1. Fe3Rh4Zn(10-11) surface [R-3m], Rh-terminated, with Fe, Rh, Fe, Rh and Fe beneath: r2SCAN work function 4.15 eV
2. Ge2PdSnSr(101) surface [I4mm], Sr-terminated, with Ge beneath: r2SCAN work function 2.14 eV
3. Ba5I3P5(20-1) surface [C2/m], terminated by 2 I, with I beneath: r2SCAN+rVV10 work function 4.26 eV
4. B4Ca2Rh5(001) surface [Fmmm], Ca-terminated, with 2 B beneath: r2SCAN work function 1.89 eV
5. BaAu2InSn [P4/nmm], (001) surface, ending in half a plane of Ba over Au: r2SCAN work function 1.78 eV
6. C14 Be2Mo(10-10) surface, terminated by 2 Be, with 2 Be and Mo2Be beneath: r2SCAN work function 4.80 eV
7. H14Mg3Yb4(20-21) surface [P-62m], terminated by 4 H (out of 5 H), with H beneath: r2SCAN work function 3.16 eV
8. Ga9Pd2Yb3(011) surface [Immm], Ga-terminated, with Ga and Yb beneath: r2SCAN work function 4.16 eV
9. AgCr4InSe8(110) surface [F-43m], terminated by half a layer of Se, with AgInCr2Se4 beneath: r2SCAN work function 5.22 eV
10. Er5Mg24 [I-43m], (110) surface, ending in 2 Mg over ErMg2: r2SCAN work function 3.49 eV
11. Ga3La4Zn(101) surface [I4/mmm], Zn-terminated, with La beneath: r2SCAN work function 3.35 eV
12. N4ScZr5(001) surface [C2/m], Zr-terminated, with Zr and N beneath: r2SCAN work function 3.60 eV